DFT results

crystal  case  functional  remark  B_VRH [GPa]  arithmetic mean of the Voigt and Reuss shear moduli [GPa]
polar orthorhombic (Pca21) HfO2 with Y on 6.25% of the cation sites and P on 6.25% of the cation sites  stress-free, one quasi-random Hf28Y2P2O64 cell  r2SCAN+rVV10  not checked against measurements  175  69
Y/Cl co-substituted tetragonal Hf0.5Zr0.5O2 of space group P42/nmc, with Y on 6.25% of cation sites and Cl on 3.12% of anion sites  fully relaxed, single Hf15Zr15Y2O62Cl2 SQS  r2SCAN+rVV10  not checked against measurements; the tetragonal cell is distorted, and is tetragonal only on average  183  59
polar Pca2₁ phase of HfO2 with 3.12 cat.% Mg and 3.12 cat.% W  fully relaxed, single Hf30MgWO64 SQS  r2SCAN+rVV10  not checked against measurements  217  116
(La, W)-codoped t-HfO2 (P42/nmc) with dopants on 6.25% and 3.12% of cation sites, respectively  fully relaxed, single Hf29La2WO64 SQS  r2SCAN+rVV10  not checked against measurements; the tetragonal cell is distorted, and is tetragonal only on average  194  55
Y/H co-substituted polar orthorhombic HfO2, Y at 3.12% of the cation sublattice and H at 1.56% of the anion sublattice  fully relaxed, single Hf31YO63H SQS  r2SCAN meta-GGA  not checked against measurements  219  115
polar Pca2₁ phase of ZrO2 with 6.25 cat.% Sr and 12.5 cat.% Nb  fully relaxed, single Zr26Nb4Sr2O64 SQS  r2SCAN+rVV10  not checked against measurements  188  92
HfO2 with the monoclinic P21/c structure and dual cation substitution by Ba (6.25%) and Ta (12.5%)  fully relaxed, single Hf26Ta4Ba2O64 SQS  r2SCAN+rVV10  not checked against measurements  194  75
polar orthorhombic (Pca21) HfO2 with Li on 6.25% of the cation sites and compensating vacancies on 4.69% of the O sites  fully relaxed, single Hf30Li2O61 SQS  DFT-LDA  not checked against measurements; uncertain, as one strain is very soft  208  91
polar Pca2₁ phase of Hf0.5Zr0.5O2 with 3.12 cat.% Si and 3.12 cat.% Ce  fully relaxed, single Hf15Zr15SiCeO64 SQS  r2SCAN+rVV10  not checked against measurements  214  108
polar Pca2₁ phase of ZrO2 with 6.25 cat.% Ba and 12.5 cat.% Nb  fully relaxed, single Zr26Nb4Ba2O64 SQS  HSE06 hybrid DFT  not checked against measurements  120  82
polar Pca2₁ phase of Hf0.5Zr0.5O2 with 6.25 cat.% Ca and 12.5 cat.% Ta  fully relaxed, single Hf13Zr13Ta4Ca2O64 SQS  r2SCAN+rVV10  not checked against measurements  206  108
La/Cl co-substituted polar orthorhombic Hf0.5Zr0.5O2, La at 6.25% of the cation sublattice and Cl at 3.12% of the anion sublattice  fully relaxed, single Hf15Zr15La2O62Cl2 SQS  r2SCAN meta-GGA  not checked against measurements  187  97